{"compound": "F diffusion along the coincidence interface of Rh(111) with two sheets of graphene", "system": "surface cell ratio 13:16, relative rotation 13.9°, residual graphene strain -1.6% / -1.6%", "method": "r²SCAN+rVV10", "remark": "the same calculation in r2SCAN missed its lab check; an idealized interface", "segregation energy relative to the most stable site in bulk Rh (negative = favourable) [eV]": -3.22}